DFT results

Calculations on CsSm2CuSe4 in Cmcm (at 300 K) with r2SCAN+rVV10 yield a κ$_L$,a of 3.0 W/m·K, a b-axis lattice thermal conductivity of 1.6 W/m·K and a lattice thermal conductivity along the c axis of 1.7 W/m·K. Calculations on K$_2$PdH$_4$ in I4/mmm (at 300 K) with r2SCAN meta-GGA yield a phononic part of the thermal conductivity of 3.1 W/m·K, a lattice thermal conductivity κ$_l$ in the absence of isotopic disorder of 3.1 W/m·K, a κ$_L$ at 100 nm grain size of 2.4 W/m·K, a lattice thermal diffusivity (D$_{lat}$) of 2.3 mm²/s, a volumetric heat capacity at constant volume of 1.35 MJ/(m³ K) and an anharmonic phonon linewidth as a percentage of phonon frequency (weighted by heat capacity) of 7.5. Calculations on PdGeS in Pca2$_1$ (at 600 K) with r2SCAN meta-GGA yield a κ$_L$,a of 8.5 W/m·K, a b-axis lattice thermal conductivity of 7.0 W/m·K and a lattice thermal conductivity along the c axis of 9.3 W/m·K. Calculations on Cs$_2$Zn$_3$S$_4$ in Ibam (at 300 K) with r2SCAN+rVV10 yield a phononic part of the thermal conductivity of 1.9 W/m·K, a lattice thermal conductivity κ$_l$ in the absence of isotopic disorder of 1.9 W/m·K, a κ$_L$ at 100 nm grain size of 1.4 W/m·K, a lattice thermal diffusivity (D$_{lat}$) of 1.2 mm²/s, a volumetric heat capacity at constant volume of 1.55 MJ/(m³ K) and an anharmonic phonon linewidth as a percentage of phonon frequency (weighted by heat capacity) of 2.6. Calculations on Mg$_2$CoCr$_3$S$_8$ in R$\bar{3}$m (at 300 K) with r2SCAN meta-GGA yield a phononic part of the thermal conductivity of 20 W/m·K, a lattice thermal conductivity κ$_l$ in the absence of isotopic disorder of 21 W/m·K, a κ$_L$ at 100 nm grain size of 8.9 W/m·K, a lattice thermal diffusivity (D$_{lat}$) of 10 mm²/s, a volumetric heat capacity at constant volume of 1.97 MJ/(m³ K) and an anharmonic phonon linewidth as a percentage of phonon frequency (weighted by heat capacity) of 0.44. With r2SCAN meta-GGA, we obtain for MgCdS$_2$ in P$\bar{4}$m2 (at 300 K) a κ$_L$,a of 13 W/m·K, a b-axis lattice thermal conductivity of 13 W/m·K and a lattice thermal conductivity along the c axis of 9.7 W/m·K. Calculations on ScGeNbO6 in P42nm (at 600 K) with r2SCAN meta-GGA yield a κ$_L$,a of 4.9 W/m·K, a b-axis lattice thermal conductivity of 4.9 W/m·K and a lattice thermal conductivity along the c axis of 4.6 W/m·K. Calculations on zircon ErVO$_4$ (at 300 K) with r2SCAN meta-GGA yield a κ$_L$,a of 7.2 W/m·K, a b-axis lattice thermal conductivity of 7.2 W/m·K and a lattice thermal conductivity along the c axis of 8.9 W/m·K. With r2SCAN meta-GGA, we obtain for AgVAsO$_6$ in C2/c (at 600 K) a κ$_L$,a of 4.0 W/m·K, a b-axis lattice thermal conductivity of 3.4 W/m·K and a lattice thermal conductivity along the c axis of 2.0 W/m·K. Calculations on orthorhombic V$_2$O$_5$ in Pmmn (at 600 K) with r2SCAN+rVV10 yield a phononic part of the thermal conductivity of 3.6 W/m·K, a lattice thermal conductivity κ$_l$ in the absence of isotopic disorder of 3.6 W/m·K, a κ$_L$ at 100 nm grain size of 3.1 W/m·K, a lattice thermal diffusivity (D$_{lat}$) of 1.2 mm²/s, a volumetric heat capacity at constant volume of 3.01 MJ/(m³ K) and an anharmonic phonon linewidth as a percentage of phonon frequency (weighted by heat capacity) of 5.5. Calculations on AgCoIrF$_6$ in P$\bar{3}$1c (at 300 K) with r2SCAN+U yield a κ$_L$,a of 2.0 W/m·K, a b-axis lattice thermal conductivity of 2.0 W/m·K and a lattice thermal conductivity along the c axis of 0.93 W/m·K. Calculations on delafossite CuInO$_2$ (at 600 K) with r2SCAN meta-GGA yield a phononic part of the thermal conductivity of 13 W/m·K, a lattice thermal conductivity κ$_l$ in the absence of isotopic disorder of 13 W/m·K, a κ$_L$ at 100 nm grain size of 7.7 W/m·K, a lattice thermal diffusivity (D$_{lat}$) of 4.5 mm²/s, a volumetric heat capacity at constant volume of 2.85 MJ/(m³ K) and an anharmonic phonon linewidth as a percentage of phonon frequency (weighted by heat capacity) of 2.7.